Computed values

rMGGAC predicts that Mg2Al2S2Se3 in P-3m1 has a directional harmonic mean hole mass ⟨1/mh*⟩⁻¹ of 0.643 m0.
PBEsol gives NaAlSe2 in I-42d, tetragonal a directional harmonic mean hole mass ⟨1/mh*⟩⁻¹ of 0.547 m0, a VRH shear modulus G of 9.30 GPa, a Young's modulus E in the Hill approximation of 25.25 GPa, an elastic stiffness coefficient c11 of 67.17 GPa, an elastic stiffness coefficient c12 of 24.90 GPa and an elastic stiffness coefficient c13 of 26.45 GPa.
r²SCAN+D3(BJ)-ATM predicts that Ba2Zn2O2SeTe in P3m1, trigonal has a directional harmonic mean hole mass ⟨1/mh*⟩⁻¹ of 0.359 m0.
LDA gives ScSb5Se6Te3 in Cm, monoclinic a directional harmonic mean hole mass ⟨1/mh*⟩⁻¹ of 0.272 m0.
rVV10 gives MoSeTe in Imm2, orthorhombic a directional harmonic mean hole mass ⟨1/mh*⟩⁻¹ of 1.341 m0, a VRH shear modulus G of 26.93 GPa, a Young's modulus E in the Hill approximation of 66.95 GPa and a Poisson's ratio (Voigt–Reuss–Hill average) of 0.243.
r2SCAN predicts that Cd3HgZnS5 in R3m has a directional harmonic mean hole mass ⟨1/mh*⟩⁻¹ of 0.353 m0.
GLLB-SC gives CdCl2 in R-3m, rhombohedral (remark: doubtful) a directional harmonic mean hole mass ⟨1/mh*⟩⁻¹ of 1.442 m0.
PBEsol gives Ga2BP3 in Cm, monoclinic a directional harmonic mean hole mass ⟨1/mh*⟩⁻¹ of 0.258 m0, a VRH shear modulus G of 70.17 GPa, a Young's modulus E in the Hill approximation of 171.5 GPa, a Poisson's ratio (Voigt–Reuss–Hill average) of 0.222 and an empirically estimated Vickers hardness of 10.60 GPa.